Calculated properties

r²SCAN+D3(BJ) predicts that a nanosheet of InSbSeTe₂ in R3m (2 layers) (remark: doubtful) has a VBM depth below vacuum of 5.59 eV.

PET-OMAD-S+D3(BJ) (machine-learned potential) gives zinc blende AlP an average volume per atom of 20.0 Å^3/atom.

PBE+D3(BJ) gives As on the Te site in ordered In₀.₂₅Ga₀.₇₅Te₀.₂₅Se₀.₇₅ in P3m1 (1 in 4) (remark: doubtful: the moment doesn't fit the electron count, so bands are partly filled on this k-mesh) a net μ_spin per cell of 0.556 Bohr magnetons and a largest on-site spin moment of 0.110 Bohr magnetons.

DFT (PBEsol) predicts that ordered Ti₂Ga₀.₅Al₀.₅C in P-6m2 has a unit-cell parameter a of 3.041 Å and a lattice constant c of 13.47 Å.